Calculated properties

[DFT-r2SCAN] Ag₄Au₄In (space group I4/mmm): plasma frequency = 7.27 eV, rms Fermi velocity = 11.6 ×10⁵ m/s, resistivity times mean free path = 11.3 ×10⁻¹⁶ Ω m², lowest plasma frequency = 7.19 eV, highest plasma frequency = 7.43 eV, resistivity times mean free path along best axis = 10.4 ×10⁻¹⁶ Ω m²
[r2SCAN+rVV10] C11H11CuN3O8 (space group P-1): volume = 9.5 Å³/atom
[r2SCAN+U] orthorhombic La₄Ni₃O₁₀ (space group Cmce): absorption of a small sphere in water (400 to 700 nm) = 7.4 μm²/μm³, absorption of a small sphere in water (700 to 1350 nm) = 14 μm²/μm³
[DFT-HSE06] Tl₂NpO₂F₄ (space group C2/m): theoretical band gap = 3.90 eV
[DFT-r2SCAN] Zr₄NiBi₂ (space group I4/mcm): unscreened plasma energy of free electrons = 1.97 eV, least unscreened plasma energy over polarisations = 1.89 eV, lowest plasmon = 16.69 eV, sunlight absorbed by an opaque piece = 47 %, daylight through a 10 nm film = 28 %, width of hyperbolic range = 0.00 eV
[DFT-r2SCAN] La₄Ni₂In₃ (space group P2/m): interband ε2 (0.5 eV) = 68, interband ε2 (0.75 eV) = 49, interband ε2 (1 eV) = 33, interband ε2 (1.25 eV) = 26, interband ε2 (1.5 eV) = 24, interband ε2 (2 eV) = 21
[DFT-r2SCAN] Y₂IrAl₄Ge₂ (space group I4/mmm): interband ε2 (0.5 eV) = 20, interband ε2 (0.75 eV) = 19, interband ε2 (1 eV) = 22, interband ε2 (1.25 eV) = 19, interband ε2 (1.5 eV) = 20, interband ε2 (2 eV) = 14
[DFT-r2SCAN] ScHf (space group R3̄m): states at the Fermi level = 1.02 per eV per atom